Calculated properties

| Crystal | Symmetry | System | Theory | Volume [Å³ per atom] |
|---|---|---|---|---|
| InAl$_{2}$N$_{3}$ | Cc | -0.75% biaxial strain in the (001) plane | SevenNet-l3i5 (machine-learned potential) | 12.1 |
| Lu$_{2}$TaNbO$_{8}$ | P2 | -2.25% uniaxial strain along [100] | PBE | 12.7 |